DFT results

gas-phase conversion of In(CH3O)2(CH3) to In(CH3O)3 via protonolysis by CH3OH with release of CH4 | ωB97X-D3(BJ) | Δ‡S at 298 K and 1 bar (singlet PES, referenced to separated reactants) -159.5 J/(mol K) | ZPE(TS) − ΣZPE(isolated reactants) for the singlet path -8.6 kJ mol⁻¹
the gas-phase ligand exchange GeH(CH3)3 + Al(CH3)3 → Ge(CH3)4 + AlH(CH3)2 | ωB97X-D3(BJ) | Δ‡S at 298 K and 1 bar (singlet PES, referenced to separated reactants) -186.4 J/(mol K) | ZPE(TS) − ΣZPE(isolated reactants) for the singlet path 9.0 kJ mol⁻¹
the gas-phase ligand exchange HfH3(CH3O) + SiH4 → HfH4 + SiH3OCH3 | ωB97X-D3(BJ) | Δ‡S at 298 K and 1 bar (singlet PES, referenced to separated reactants) -139.4 J/(mol K) | ZPE(TS) − ΣZPE(isolated reactants) for the singlet path 9.4 kJ mol⁻¹